Mg5ZnTe6 [P-31m] | r2SCAN | lowest optical phonon at the zone centre (negative if imaginary): 42.53 cm⁻¹
PbGe2Si2 [#160] | r2SCAN | lowest optical phonon at the zone centre (negative if imaginary): 33.13 cm⁻¹